First-principles data

Compound & Space group & System & Functional & Result \\
\hline
MgGa2Te4 & #82 & (100) face & the study of adsorption in HSE06+D4 (starting from r2SCAN+rVV10's structures) & energy of adsorption of CO from the D4-corrected HSE06 hybrid functional -0.62 eV \\
Sc2Pt5Ga & #65 & (221) face & the study of adsorption in HSE06+D4 (starting from r2SCAN's structures) & energy of adsorption of CO from the D4-corrected HSE06 hybrid functional -1.64 eV \\
Pb2WO5 & #12 & (110) face & the study of adsorption in HSE06+D4 (starting from r2SCAN's structures) & energy of adsorption of CO from the D4-corrected HSE06 hybrid functional -0.26 eV; energy of adsorption of H2O from the D4-corrected HSE06 hybrid functional -0.62 eV; CO adsorption energy minus H2O adsorption energy using HSE06 with Grimme's D4 dispersion correction 0.36 eV \\
Zr3PtC & #63 & (011) face & the study of adsorption in HSE06+D4 (starting from r2SCAN+rVV10's structures) & energy of adsorption of CO from the D4-corrected HSE06 hybrid functional -3.11 eV \\
SrZn(SO3)2 & #14 & (011) face, slab: large & the study of adsorption in HSE06+D4 (starting from r2SCAN's structures) & energy of adsorption of CO from the D4-corrected HSE06 hybrid functional -0.43 eV \\
Ag2NiF4 & #55 & (010) face & the study of adsorption in HSE06+D4 (starting from r2SCAN's structures) & energy of adsorption of CO from the D4-corrected HSE06 hybrid functional -0.41 eV \\
GeSiO4 & #82 & (100) face & the study of adsorption in HSE06+D4 (starting from r2SCAN's structures) & energy of adsorption of CO from the D4-corrected HSE06 hybrid functional -0.27 eV \\
hexagonal HfB2 & - & (10-11) face & the study of adsorption in HSE06+D4 (starting from r2SCAN's structures) & energy of adsorption of CO from the D4-corrected HSE06 hybrid functional -1.68 eV \\
PbUF6 & #225 & (100) face & the study of adsorption in HSE06+D4 (starting from r2SCAN+rVV10's structures) & energy of adsorption of CO from the D4-corrected HSE06 hybrid functional -0.22 eV \\
CaFe2O4-type SrIn2O4 & - & (001) face & the study of adsorption in HSE06+D4 (starting from r2SCAN's structures) & energy of adsorption of CO from the D4-corrected HSE06 hybrid functional -0.59 eV \\
Mo2Be3B2 & #12 & (001) face & the study of adsorption in HSE06+D4 (starting from r2SCAN's structures) & energy of adsorption of CO from the D4-corrected HSE06 hybrid functional -2.48 eV \\
Mg4CdTe5 & #156 & (11-20) face & the study of adsorption in HSE06+D4 (starting from r2SCAN+rVV10's structures) & energy of adsorption of CO from the D4-corrected HSE06 hybrid functional -0.51 eV \\
Ag2ZnSiO4 & #7 & (010) face & the study of adsorption in HSE06+D4 (starting from r2SCAN's structures) & energy of adsorption of CO from the D4-corrected HSE06 hybrid functional -0.63 eV \\
Ca2TiPt7P3 & I-4m2 & (001) surface & the study of adsorption in HSE06+D4 (starting from r2SCAN's structures) & energy of adsorption of CO from the D4-corrected HSE06 hybrid functional -1.22 eV \\
La3Pt2Si3 & #63 & (001) face & the study of adsorption in HSE06+D4 (starting from r2SCAN's structures) & energy of adsorption of CO from the D4-corrected HSE06 hybrid functional -2.551 eV \\
Zr4Pd2N & #227 & (111) face & the study of adsorption in HSE06+D4 (starting from r2SCAN's structures) & energy of adsorption of CO from the D4-corrected HSE06 hybrid functional -3.49 eV \\